First-principles data

| compound | case | method | remark | result |
|---|---|---|---|---|
| gas-phase reaction HMe-amd → CH3NCCH2 + CH3NH2 | HMe-amd: N,N'-dimethylacetamidine | RPBE//PBE0-D3(BJ) | not checked against measurements | reaction enthalpy at 298 K 105.5 kJ/mol |
| gas-phase reaction RuCp2 + SiCl(OSiH3)3 → RuCpCl + Si(OSiH3)3(cyclo[CHCHCHCHCH]) | second reactant: a molecular model of a chloride; surface modeled: silica | ωB97M-V//ωB97X-D3(BJ) | not checked against measurements | enthalpy of reaction at 298 K 262.9 kJ/mol; reaction Gibbs free energy (T = 100 °C, p = 1 bar) 249.5 kJ/mol; reaction Gibbs free energy (T = 200 °C, p = 1 bar) 245.7 kJ/mol; reaction Gibbs free energy (T = 300 °C, p = 1 bar) 242.0 kJ/mol; reaction Gibbs free energy (T = 400 °C, p = 1 bar) 238.2 kJ/mol |
| the gas-phase reaction NiF2 + SiH4 → NiHF + SiH3F | - | PBE0-D3(BJ) | not checked against measurements | reaction enthalpy at 298 K -18.0 kJ/mol; entropy of reaction at 298 K and 1 bar 26 J/(mol K) |
| gas-phase abstraction reaction of ZnCl2 with CH3 to give ZnCl and CH3Cl | - | r2SCAN-D4//ωB97X-D3(BJ) | - | enthalpy of reaction at 298 K 86.5 kJ/mol |
| Ga(CH3)3 + SiH2Cl2 → GaH(CH3)2 + SiHCl2CH3 (gas-phase ligand exchange) | - | PW6B95-D3(BJ)//ωB97X-D3(BJ) | not checked against measurements | enthalpy of reaction at 298 K -26.4 kJ/mol |
| the gas-phase reaction PH2(OtBu) → PH + tBuOH | - | r2SCAN-D4//PBE0-D3(BJ) | not checked against measurements | reaction enthalpy at 298 K 202.8 kJ/mol |
| the gas-phase reaction Al(N(CH3)2)2(iPr-amd) → Al(CH3CH(CH2)NC(CH3)NCH(CH3)CH3)(N(CH3)2) + HN(CH3)2 | iPr-amd: N,N'-diisopropylacetamidinate | CCSD(T)//PBE0-D3(BJ) | not checked against measurements | reaction enthalpy at 298 K 212.9 kJ/mol |
| the gas-phase reaction Sc(OEt)3 → ScH(OEt)2 + MeCHO | - | ωB97M(2)//PBE0-D3(BJ) | not checked against measurements | reaction enthalpy at 298 K 242.2 kJ/mol |
| gas-phase reaction MoCl4(NCMe)2 + NH3 → MoCl3(NH2)(NCMe)2 + HCl | NCMe: acetonitrile | PBE0-D3(BJ) | not checked against measurements | reaction enthalpy at 298 K 44.7 kJ/mol; entropy of reaction at 298 K and 1 bar 13 J/(mol K) |
| gas-phase reaction HCOOH → H2O + CO | - | ωB97M-V//PBE0-D3(BJ) | not checked against measurements | reaction enthalpy at 298 K 31.1 kJ/mol |
| gas-phase reaction CH3C(O)OH + Si(OCH3)(OSiH3)3 → CH3OH + Si(OSiH3)3(OC(O)(CH3)) | second reactant: a molecular model of a methoxy group; surface modeled: silica | PW6B95-D3(BJ)//ωB97X-D3(BJ) | not checked against measurements | enthalpy of reaction at 298 K 0.4 kJ/mol |
| gas-phase reaction CH3CH2CCH → CH3CHCCH + H | - | optB88-vdW//PBE0-D3(BJ) | not checked against measurements | reaction enthalpy at 298 K 348.5 kJ/mol |
| the gas-phase ligand exchange GaF3 + AlCl3 → GaClF2 + AlCl2F | - | PBE0-D3(BJ)//ωB97X-D3(BJ) | not checked against measurements | enthalpy of reaction at 298 K -56.6 kJ/mol |
| the gas-phase ligand exchange Ta(CH3)3Cl2 + AlH3 → TaH(CH3)2Cl2 + AlH2(CH3) | - | CCSD(T)//ωB97X-D3(BJ) | not checked against measurements | enthalpy of reaction at 298 K -3.6 kJ/mol |
| the gas-phase reaction Al(CH3CH(CH2)CH3)2Cp → Al(CH3CH(CH2)CH3)Cp + CH3CH(CH2)CH3 | - | r2SCAN-D4//PBE0-D3(BJ) | not checked against measurements | reaction enthalpy at 298 K 279.2 kJ/mol |
| gas-phase abstraction Ru(cymene)(tmm) + H → Ru(cyclo[C(CH(CH2)(CH3))CHCHC(CH3)CHCH])(tmm) + H2 | cymene: p-cymene, tmm: trimethylenemethane | PBE0-D3(BJ)//ωB97X-D3(BJ) | the same calculation in ωB97M-V missed its lab check on transition metals' reaction enthalpies | enthalpy of reaction at 298 K -6.8 kJ/mol |
| gas-phase protolysis CuCl + CH3CH(CH3)OH → Cu(CH3CH(CH3)O) + HCl | - | PW6B95-D3(BJ)//ωB97X-D3(BJ) | the same calculation in ωB97M-V missed its lab check on transition metals' reaction enthalpies | enthalpy of reaction at 298 K 119.0 kJ/mol |
| gas-phase reaction Mo(PF3)6 → Mo(PF3)5 + PF3 | - | r2SCAN+rVV10//PBE0-D3(BJ) | the same calculation in ωB97M-V missed its lab check | reaction enthalpy at 298 K 185.6 kJ/mol |
| gas-phase reaction Si(CH3)3(NHSi(CH3)3) + C6H5OH → Si(CH3)3(OC6H5) + Si(CH3)3(NH2) | second reactant: a molecular model of a phenolic hydroxyl; surface modeled: an oxidised carbon mask, or a resist | r2SCAN-D4//ωB97X-D3(BJ) | not checked against measurements | enthalpy of reaction at 298 K -34.9 kJ/mol |
| the gas-phase reaction RhI3 → RhI2 + I | - | ωB97M(2)//PBE0-D3(BJ) | not checked against measurements; a ground state's spin is unsure | reaction enthalpy at 298 K 195.8 kJ/mol |
| gas-phase reaction TeH(NEtMe) → TeH2 + MeN=CHMe | - | PBE0-D3(BJ) | not checked against measurements | reaction enthalpy at 298 K 28.3 kJ/mol; entropy of reaction at 298 K and 1 bar 157 J/(mol K) |
| the gas-phase reaction SeH(tBu) → Se + isobutane | - | ωB97M-V//PBE0-D3(BJ) | not checked against measurements | reaction enthalpy at 298 K 157.0 kJ/mol; Gibbs free energy change of the reaction at 298 K and 1 bar 121 kJ/mol; Gibbs free energy change of the reaction at 500 K and 1 bar 98 kJ/mol; Gibbs free energy change of the reaction at 700 K and 1 bar 75 kJ/mol |
| gas-phase abstraction Co(tmeda)Cl2 + SiH3 → Co(tmeda)Cl + SiH3Cl | tmeda: tetramethylethylenediamine | PBE0-D3(BJ)//ωB97X-D3(BJ) | the same calculation in ωB97M-V missed its lab check on transition metals' reaction enthalpies | enthalpy of reaction at 298 K -30.5 kJ/mol |
| the gas-phase silylation TaF5 + Si2H6 → Ta(SiH3)F4 + SiH3F | - | PW6B95-D3(BJ)//ωB97X-D3(BJ) | not checked against measurements | enthalpy of reaction at 298 K 45.1 kJ/mol |
| vapor-phase conversion of RhH(CO)3 into RhH3(CO)3 via H2 oxidative addition | - | CCSD(T)//ωB97X-D3(BJ) | the same calculation in ωB97M-V missed its lab check on transition metals' reaction enthalpies | enthalpy of reaction at 298 K -20.0 kJ/mol |
| gas-phase reaction Ga(OEt) → Ga(OH) + C2H4 | - | ωB97M(2)//PBE0-D3(BJ) | not checked against measurements | reaction enthalpy at 298 K 52.8 kJ/mol |
| gas-phase reaction MoOCl4 + SiF(OSiH3)3 → Mo(OSi(OSiH3)3)Cl4F | second reactant: a molecular model of a fluoride; surface modeled: silica | PBE0-D3(BJ)//ωB97X-D3(BJ) | not checked against measurements | enthalpy of reaction at 298 K 45.5 kJ/mol |
| gas-phase reaction NCCHO → HCN + CO | - | CCSD(T)//PBE0-D3(BJ) | not checked against measurements | reaction enthalpy at 298 K -34.8 kJ/mol |
| gas-phase reaction Al(hfac)Cl2 → AlCl2 + hfac | hfac: hexafluoroacetylacetonate | RPBE//PBE0-D3(BJ) | not checked against measurements | reaction enthalpy at 298 K 492.0 kJ/mol |
| gas-phase reaction O3 → O2 + O | - | CCSD(T)//PBE0-D3(BJ) | not checked against measurements; the program warned about an electronic state | reaction enthalpy at 298 K 97.5 kJ/mol |
| gas-phase reaction Al(C2H5)2(MeCp) → Al(C2H5)(MeCp) + C2H5 | - | ωB97M-V//PBE0-D3(BJ) | not checked against measurements | reaction enthalpy at 298 K 308.1 kJ/mol |
| gas-phase reaction Cu(Me-amd) → CuH + CH3NC(CH3)NCH2 | Me-amd: N,N'-dimethylacetamidinate | ωB97M-V//PBE0-D3(BJ) | not checked against measurements | reaction enthalpy at 298 K 157.6 kJ/mol |